Calculated properties

| Compound | Space group | Case | Method | Result |
|---|---|---|---|---|
| YAgTe2 | P-3m1 | temperature: 300, carriers: holes, doping: 19 | AMSET in r2SCAN with spin-orbit coupling | AMSET thermopower at 300 K for 10¹⁹ cm⁻³ hole doping 147 μV/K |
| Li6BeO4 | Cmcm | temperature: 300, bands: hse06, carriers: holes, doping: 19 | AMSET (r2SCAN's bands fitted to HSE06's, with spin-orbit coupling) | AMSET thermopower at 300 K for 10¹⁹ cm⁻³ hole doping 441 μV/K; peak thermoelectric power factor (PF) for holes calculated with AMSET at 300 K 27.6 μW/(cm K²); ZT_max (p-type, T = 300 K, κ_ph assumed) 0.45 |